Calculated properties

formula	symmetry	case	theory	length of the most stretched Al–N bond at 28.9% shear strain [angstrom]
AlN (aluminium nitride)	#186	ordered substitutional alloy with Si occupying 1/8 of the N sites, wurtzite-type, uncharged Al8N7Si cell in space group P3m1, under pure shear stress along [-12-10] on (10-10), remaining stresses relaxed	r2SCAN	2.131